DFT results

Al4 Sr1 Zn3 (P4/mmm)
functional: DFT (r2SCAN)
ε′(633 nm): 7.1
imaginary part of the dielectric constant at a wavelength of 633 nm: 28

Pd1 Y2 Zn1 (P4/mmm)
functional: DFT (r2SCAN)
ε′(633 nm): -5.8
imaginary part of the dielectric constant at a wavelength of 633 nm: 9.6

Ca2RhGa (R3m)
functional: r2SCAN+rVV10
ε′(633 nm): -5.3
imaginary part of the dielectric constant at a wavelength of 633 nm: 9.1

Ir2 Sc2 Zn1 (C2/c)
functional: DFT (r2SCAN)
ε′(633 nm): 4.5
imaginary part of the dielectric constant at a wavelength of 633 nm: 21